rev-vdW-DF2 gives a bilayer of PtSSe (S-Pt-Se from the bottom) on PtSe2 in AbC AbC stacking (sites lettered from the bottom, anions in capitals, strained to a common lattice) (remark: not checked against measurements) an energy of the valence band top measured from the vacuum level above of -4.826 eV and an E_CBM w.r.t. the vacuum above the top surface of -4.527 eV. LDA gives an AbC BcA-stacked parallel bilayer of CaBr2 with the CdI2 layer structure (sites lettered from the bottom, anions in capitals) (remark: not checked against measurements) an energy of the valence band top measured from the vacuum level above of -7.545 eV and an E_CBM w.r.t. the vacuum above the top surface of -3.138 eV. r2SCAN+rVV10 predicts that an α-In2Se3-type monolayer of AlInS2Se with S-Al-Se-In-S stacking from the bottom (the polar form is the one with its fourfold metal below, in the reversed form with its fourfold metal above, on the polar form's lattice) (remark: not checked against measurements) has a valence band maximum at 0.25 of the way from Γ to M relative to the upper vacuum level of -5.704 eV and a Γ-valley conduction band edge Ec relative to the vacuum level on the upper side of -3.887 eV. rev-vdW-DF2 with spin-orbit coupling gives the AbbA BccB stacking configuration of a parallel GaS bilayer (at +2% biaxial strain, sites lettered from the bottom, anions in capitals) (remark: not checked against measurements) a highest valence-band energy minus the top-side vacuum energy, at 0.17 of the way from the Γ point to the K point of -6.050 eV, a fraction of the VBM state localized on layer 1 from the bottom of 50 %, a fraction of the VBM state localized on layer 2 from the bottom of 50 %, a Γ-valley conduction band edge Ec relative to the vacuum level on the upper side of -4.463 eV, a proportion of the conduction-band-edge state localised in layer 1 from the bottom of 50 % and a proportion of the conduction-band-edge state localised in layer 2 from the bottom of 50 %.